DFT results

* Zr2CP (space group P63/mmc): r²SCAN unscreened plasma energy of free electrons 4.24 eV, least unscreened plasma energy over polarisations 2.06 eV, lowest plasmon 19.02 eV, sunlight absorbed by an opaque piece 52 %, daylight through a 10 nm film 29 %, width of hyperbolic range 0.51 eV
* La2B3C2 (space group P2/m): r²SCAN unscreened plasma energy of free electrons 3.69 eV, least unscreened plasma energy over polarisations 2.65 eV, lowest plasmon 10.32 eV, sunlight absorbed by an opaque piece 52 %, daylight through a 10 nm film 35 %, width of hyperbolic range 0.00 eV
* orthorhombic NiNbY (space group Pmmn): r²SCAN unscreened plasma energy of free electrons 3.19 eV, least unscreened plasma energy over polarisations 1.69 eV, lowest plasmon 14.15 eV, plasmonic quality −ε1/ε2 at 633 nm 0.23, sunlight absorbed by an opaque piece 38 %, daylight through a 10 nm film 22 %
* HfVSb (space group I4/mmm): r²SCAN unscreened plasma energy of free electrons 3.01 eV, least unscreened plasma energy over polarisations 2.52 eV, lowest plasmon 18.43 eV, sunlight absorbed by an opaque piece 48 %, daylight through a 10 nm film 24 %, width of hyperbolic range 0.00 eV
* orthorhombic Ga4InZn2 (space group Immm): r²SCAN unscreened plasma energy of free electrons 8.87 eV, least unscreened plasma energy over polarisations 8.63 eV, lowest plasmon 13.03 eV, plasmonic quality −ε1/ε2 at 633 nm 1.6, sunlight absorbed by an opaque piece 14 %, daylight through a 10 nm film 9 %
* rhombohedral IrBaSb2 (space group R-3m): r²SCAN+rVV10 unscreened plasma energy of free electrons 3.36 eV, least unscreened plasma energy over polarisations 2.86 eV, lowest plasmon 13.09 eV, sunlight absorbed by an opaque piece 59 %, daylight through a 10 nm film 37 %, width of hyperbolic range 0.00 eV
* rhombohedral Y8P3OS4 (space group R-3m): r²SCAN unscreened plasma energy of free electrons 3.98 eV, least unscreened plasma energy over polarisations 3.59 eV, lowest plasmon 2.17 eV, width of clear window above plasmon 0.00 eV, plasmonic quality −ε1/ε2 at 633 nm 1.1, sunlight absorbed by an opaque piece 44 %
* monoclinic Ir2Sr3Ge4 (space group C2/m): r²SCAN unscreened plasma energy of free electrons 3.45 eV, least unscreened plasma energy over polarisations 1.19 eV, lowest plasmon 13.68 eV, sunlight absorbed by an opaque piece 53 %, daylight through a 10 nm film 41 %, width of hyperbolic range 0.56 eV
* Ru5AuAl6 (space group Immm): r²SCAN unscreened plasma energy of free electrons 4.63 eV, least unscreened plasma energy over polarisations 3.70 eV, lowest plasmon 23.15 eV, sunlight absorbed by an opaque piece 45 %, daylight through a 10 nm film 38 %, width of hyperbolic range 0.00 eV
* hexagonal Al5Mg (space group P-6m2): r²SCAN unscreened plasma energy of free electrons 9.57 eV, least unscreened plasma energy over polarisations 9.34 eV, lowest plasmon 15.10 eV, plasmonic quality −ε1/ε2 at 633 nm 3.1, sunlight absorbed by an opaque piece 8 %, daylight through a 10 nm film 9 %
* hexagonal AgMg4Y (space group P-62m): r²SCAN unscreened plasma energy of free electrons 3.67 eV, least unscreened plasma energy over polarisations 2.97 eV, lowest plasmon 10.55 eV, plasmonic quality −ε1/ε2 at 633 nm 0.62, sunlight absorbed by an opaque piece 31 %, daylight through a 10 nm film 27 %
* tetragonal Y2La2O (space group P4/mmm): r²SCAN+rVV10 unscreened plasma energy of free electrons 3.88 eV, least unscreened plasma energy over polarisations 3.80 eV, lowest plasmon 9.30 eV, plasmonic quality −ε1/ε2 at 633 nm 0.45, sunlight absorbed by an opaque piece 36 %, daylight through a 10 nm film 28 %
* Mg8NiAg2 (space group C2/m): r²SCAN unscreened plasma energy of free electrons 6.00 eV, least unscreened plasma energy over polarisations 5.26 eV, lowest plasmon 10.40 eV, plasmonic quality −ε1/ε2 at 633 nm 0.91, sunlight absorbed by an opaque piece 22 %, daylight through a 10 nm film 20 %
* trigonal Pt2Pd3Mg4 (space group P-3m1): r²SCAN unscreened plasma energy of free electrons 5.43 eV, least unscreened plasma energy over polarisations 5.37 eV, lowest plasmon 13.60 eV, plasmonic quality −ε1/ε2 at 633 nm 0.68, sunlight absorbed by an opaque piece 31 %, daylight through a 10 nm film 32 %
* trigonal BiAu2Pd3 (space group P-3m1): r²SCAN unscreened plasma energy of free electrons 5.33 eV, least unscreened plasma energy over polarisations 4.83 eV, plasmonic quality −ε1/ε2 at 633 nm 0.03, sunlight absorbed by an opaque piece 38 %, daylight through a 10 nm film 23 %, width of hyperbolic range 0.00 eV
* tetragonal Au3Pd4Hf (space group P4/mmm): r²SCAN unscreened plasma energy of free electrons 4.00 eV, least unscreened plasma energy over polarisations 3.10 eV, sunlight absorbed by an opaque piece 40 %, daylight through a 10 nm film 12 %, width of hyperbolic range 0.00 eV, mean interband ε2 from 800 to 2500 nm 24